According to PBE0-D3(BJ), the gas-phase reaction NCCHO → HCO + CN (remark: not checked against measurements) has a molar reaction enthalpy at 298 K of 447.7 kJ mol⁻¹ and a reaction entropy change, ΔSr, at 298 K and 1 bar of 156 J/(mol K).
At the PBE0-D3(BJ)//ωB97X-D3(BJ) level, the protonolysis reaction WF6(g) + CH3OH(g) → W(CH3O)F5(g) + HF(g) (remark: the same calculation in ωB97M-V missed its lab check on transition metals' reaction enthalpies) shows a ΔH of reaction at 298 K of -21.0 kJ mol⁻¹.
According to PW6B95-D3(BJ)//ωB97X-D3(BJ), the ligand-exchange pathway from PtCl2(CO)2 + SiH(CH3)3 to PtHCl(CO)2 + SiCl(CH3)3 in the gas phase (remark: not checked against measurements) has a ΔH of reaction at 298 K of -88.6 kJ mol⁻¹.
At the PW6B95-D3(BJ)//ωB97X-D3(BJ) level, the gas-phase reaction Al(CH3)3 + SiH(OSiH3)3 → Al(Si(OSiH3)3)(CH3)2 + CH4 (second reactant: a molecular model of a hydride; surface modeled: silica) (remark: not checked against measurements; the new group bends back onto the metal, which a surface may not allow) shows a ΔH of reaction at 298 K of 0.9 kJ mol⁻¹.
According to r²SCAN+rVV10//PBE0-D3(BJ), the gas-phase reaction Zn(N(CH3)2)(C2H5) → ZnH(C2H5) + CH3NCH2 (remark: not checked against measurements) has a molar reaction enthalpy at 298 K of 111.3 kJ mol⁻¹.
According to ωB97M(2)//PBE0-D3(BJ), the gas-phase reaction Ge(NEtMe)4 + H2O → Ge(NEtMe)3(OH) + HNEtMe (remark: not checked against measurements) has an enthalpy change of the reaction at 298 K of -18.5 kJ mol⁻¹.
According to CCSD(T)//PBE0-D3(BJ), the gas-phase reaction Se(OMe)2 + H2O → Se(OH)(OMe) + MeOH (remark: not checked against measurements) has an enthalpy change of the reaction at 298 K of 17.1 kJ mol⁻¹.
At the ωB97M-V//PBE0-D3(BJ) level, the gas-phase reaction Ru(acac)3 + H2 → RuH(acac)2 + Hacac (acac: acetylacetonato) (remark: not checked against measurements) shows an enthalpy change of the reaction at 298 K of 100.4 kJ mol⁻¹, a ΔGr at 298 K and 1 bar of 72 kJ mol⁻¹, a ΔGr at 500 K and 1 bar of 51 kJ mol⁻¹ and a ΔGr at 700 K and 1 bar of 32 kJ mol⁻¹.
According to CCSD(T)//PBE0-D3(BJ), the gas-phase reaction Lu(OEt)3 → LuH(OEt)2 + MeCHO (remark: not checked against measurements) has an enthalpy change of the reaction at 298 K of 231.0 kJ mol⁻¹.
According to PBE0-D3(BJ), the gas-phase reaction cyclo[CH2CHCHCH2CHCHCHCH] → cyclo[CH2CHCHCHCHCHCHCH] + H has a molar reaction enthalpy at 298 K of 287.5 kJ mol⁻¹ and a reaction entropy change, ΔSr, at 298 K and 1 bar of 118 J/(mol K).
At the ωB97M-V//PBE0-D3(BJ) level, the gas-phase reaction Al(CH3)2Cp → Al(CH3)Cp + CH3 (remark: not checked against measurements) shows a molar reaction enthalpy at 298 K of 333.5 kJ mol⁻¹.
According to PBE0-D3(BJ), the gas-phase reaction cod → cyclo[CH2CHCHCH2CHCHCHCH] + H2 (cod: 1,5-cyclooctadiene) (remark: not checked against measurements) has a molar reaction enthalpy at 298 K of 119.7 kJ mol⁻¹ and a reaction entropy change, ΔSr, at 298 K and 1 bar of 123 J/(mol K).
According to PBE0-D3(BJ), the gas-phase reaction Al(EtCp)I2 → AlHI2 + cyclo[C(CHCH3)CHCHCHCH] (remark: not checked against measurements) has a molar reaction enthalpy at 298 K of 206.4 kJ mol⁻¹ and a reaction entropy change, ΔSr, at 298 K and 1 bar of 183 J/(mol K).
According to ωB97M-V//PBE0-D3(BJ), the gas-phase reaction Te(OMe)2 → TeH(OMe) + HCHO (remark: not checked against measurements) has an enthalpy change of the reaction at 298 K of 68.5 kJ mol⁻¹, a ΔGr at 298 K and 1 bar of 20 kJ mol⁻¹, a ΔGr at 500 K and 1 bar of -14 kJ mol⁻¹ and a ΔGr at 700 K and 1 bar of -48 kJ mol⁻¹.
At the r²SCAN-D4//ωB97X-D3(BJ) level, the gas-phase silylation Pt(MeCp)(CH3)3 + SiH4 → Pt(MeCp)(SiH3)(CH3)2 + CH4 (remark: not checked against measurements) shows a ΔH of reaction at 298 K of -121.0 kJ mol⁻¹.
At the rev-vdW-DF2//PBE0-D3(BJ) level, the gas-phase reaction Ni(iPr-dad)2 → Ni(iPr-dad) + iPr-dad (iPr-dad: 1,4-diisopropyl-1,4-diazabutadiene) (remark: not checked against measurements; a ground state's spin is unsure) shows a molar reaction enthalpy at 298 K of 275.4 kJ mol⁻¹.
At the PBE0-D3(BJ)//ωB97X-D3(BJ) level, the gas-phase ligand exchange Rh(CH2CHCH2)3 + SiH(CH3)3 → RhH(CH2CHCH2)2 + Si(CH2CHCH2)(CH3)3 (remark: not checked against measurements) shows a ΔH of reaction at 298 K of 13.4 kJ mol⁻¹.
At the PBE0-D3(BJ) level, the gas-phase reaction RuF5 + NH3 → RuF4(NH2) + HF (remark: not checked against measurements) shows an enthalpy change of the reaction at 298 K of -79.1 kJ mol⁻¹ and a ΔS(298 K, 1 bar) for the reaction of -18 J/(mol K).
At the PBE0-D3(BJ) level, the gas-phase reaction Mo((CH3)3CN)2Cl2 → Mo((CH3)3CN)(NH)Cl2 + CH3C(CH2)CH3 (remark: not checked against measurements) shows a molar reaction enthalpy at 298 K of 113.3 kJ mol⁻¹ and a reaction entropy change, ΔSr, at 298 K and 1 bar of 190 J/(mol K).
At the ωB97M-V//PBE0-D3(BJ) level, the gas-phase reaction Ru(acac)2(cod) + H2 → RuH(acac)(cod) + Hacac (acac: acetylacetonato, cod: 1,5-cyclooctadiene) (remark: not checked against measurements) shows an enthalpy change of the reaction at 298 K of 77.2 kJ mol⁻¹, a ΔGr at 298 K and 1 bar of 47 kJ mol⁻¹, a ΔGr at 500 K and 1 bar of 25 kJ mol⁻¹ and a ΔGr at 700 K and 1 bar of 5 kJ mol⁻¹.
At the optB88-vdW//PBE0-D3(BJ) level, the gas-phase reaction EtCpH → EtCp + H (EtCpH: 1-ethylcyclopentadiene) (remark: not checked against measurements) shows a molar reaction enthalpy at 298 K of 329.1 kJ mol⁻¹.
According to PBE0-D3(BJ)//ωB97X-D3(BJ), the protonolysis reaction TiBr4(g) + N2H4(g) → Ti(NH2NH)Br3(g) + HBr(g) (remark: the same calculation in ωB97M-V missed its lab check on transition metals' reaction enthalpies) has a ΔH of reaction at 298 K of -0.3 kJ mol⁻¹.
According to ωB97M-V//PBE0-D3(BJ), the gas-phase reaction Ge(OMe)4 + H2S → Ge(OMe)3(SH) + MeOH (remark: not checked against measurements) has an enthalpy change of the reaction at 298 K of -5.6 kJ mol⁻¹, a ΔGr at 298 K and 1 bar of -13 kJ mol⁻¹, a ΔGr at 500 K and 1 bar of -19 kJ mol⁻¹ and a ΔGr at 700 K and 1 bar of -26 kJ mol⁻¹.
According to r²SCAN-D4//PBE0-D3(BJ), the gas-phase reaction SiMe2Cl2 + H2O → SiMe2Cl(OH) + HCl has an enthalpy change of the reaction at 298 K of -5.0 kJ mol⁻¹.
According to ωB97M(2)//PBE0-D3(BJ), the gas-phase reaction Rh(hfac)(cod) + NH3 → Rh(NH2)(cod) + Hhfac (cod: 1,5-cyclooctadiene, hfac: hexafluoroacetylacetonato) (remark: not checked against measurements) has an enthalpy change of the reaction at 298 K of 214.0 kJ mol⁻¹.
At the ωB97M-V//ωB97X-D3(BJ) level, the gas-phase protolysis MoCl4 + (CH3)2NNH2 → Mo(CH3N(CH3)NH)Cl3 + HCl (remark: this method missed its lab check on transition metals' reaction enthalpies) shows a ΔH of reaction at 298 K of -28.9 kJ mol⁻¹, a reaction free energy ΔG at 100 °C and 1 bar of -20.7 kJ mol⁻¹, a reaction free energy ΔG at 200 °C and 1 bar of -18.7 kJ mol⁻¹, a reaction free energy ΔG at 300 °C and 1 bar of -16.9 kJ mol⁻¹ and a reaction free energy ΔG at 400 °C and 1 bar of -15.3 kJ mol⁻¹.
According to PBE0-D3(BJ), the gas-phase reaction SiI3OCH(CH2N(CH3)2)(CH3) → SiI3OCH(CH2NCH3)(CH3) + CH3 (remark: not checked against measurements; a species has a lower, rearranged form) has a molar reaction enthalpy at 298 K of 287.2 kJ mol⁻¹ and a reaction entropy change, ΔSr, at 298 K and 1 bar of 169 J/(mol K).
According to ωB97M-V//ωB97X-D3(BJ), the ligand-exchange pathway from IrF6 + AlI3 to IrF5I + AlFI2 in the gas phase (remark: not checked against measurements; strong spin-orbit coupling is left out) has a ΔH of reaction at 298 K of -108.9 kJ mol⁻¹, a reaction free energy ΔG at 100 °C and 1 bar of -124.8 kJ mol⁻¹, a reaction free energy ΔG at 200 °C and 1 bar of -129.2 kJ mol⁻¹, a reaction free energy ΔG at 300 °C and 1 bar of -133.7 kJ mol⁻¹ and a reaction free energy ΔG at 400 °C and 1 bar of -138.2 kJ mol⁻¹.
According to ωB97M(2)//PBE0-D3(BJ), the gas-phase reaction Al(NMe2)3 → AlH(NMe2)2 + MeN=CH2 (remark: not checked against measurements) has an enthalpy change of the reaction at 298 K of 166.0 kJ mol⁻¹.
At the PW6B95-D3(BJ)//ωB97X-D3(BJ) level, Ru(CO)4 + CH4 → RuH(CH3)(CO)4 (gas phase, oxidative addition) (remark: the same calculation in ωB97M-V missed its lab check on transition metals' reaction enthalpies) shows a ΔH of reaction at 298 K of -5.9 kJ mol⁻¹.
At the PBE0-D3(BJ) level, the gas-phase reaction HMe-amd → CH3NCCH2 + CH3NH2 (HMe-amd: N,N'-dimethylacetamidine) (remark: not checked against measurements) shows a molar reaction enthalpy at 298 K of 158.6 kJ mol⁻¹ and a reaction entropy change, ΔSr, at 298 K and 1 bar of 169 J/(mol K).
According to r²SCAN-D4//PBE0-D3(BJ), the gas-phase reaction SiCl3CH2CHCH2 → SiCl3CHCHCH2 + H (remark: not checked against measurements) has a molar reaction enthalpy at 298 K of 332.2 kJ mol⁻¹.